Y2Cu4SnGe3 (space group No. 115) / r²SCAN / Y 4d electron count per atom (filled states) 2.1 / EF-referenced center of mass of the occupied Y 4d partial DOS -2.63 eV / Cu 3d electron count per atom (filled states) 9.7 / EF-referenced center of mass of the occupied Cu 3d partial DOS -3.58 eV / Sn 5s electron count per atom (filled states) 1.4 / EF-referenced center of mass of the occupied Sn 5s partial DOS -7.96 eV